DFT results

a free-standing (011) film of 4 cation layers cut from polar orthorhombic (Pca21) Hf0.5Zr0.5O2, polar axis c, Hf and Zr in alternate planes, with 3 H2O taken up on each face and 1 × (H⁺ taken off on the positive face and H⁺ added on the negative face) per 37 Å² cell by LDA on r2SCAN+rVV10 geometries (remark: not checked against measurements; some molecules are loosely bound and turn easily; sensitive to the arrangement of H) → E_vac(P+ face) − E_vac(P− face) 0.16 eV
freestanding ZrO2 membrane with (111) faces and 5 cation layers, derived from the polar oIII polymorph (Pca2_1), polar axis c, with 4 × (O added as a peroxide) on each face per 46 Å² cell by PBEsol on r2SCAN+rVV10 geometries (remark: not checked against measurements) → E_vac(P+ face) − E_vac(P− face) -0.96 eV
freestanding HfO2 membrane with (011) faces and 5 cation layers, derived from the polar oIII polymorph (Pca2_1), polar axis c, bare by LDA on r2SCAN+rVV10 geometries (remark: not checked against measurements; it may have no barrier to the lower form; only metastable) → E_vac(P+ face) − E_vac(P− face) -1.40 eV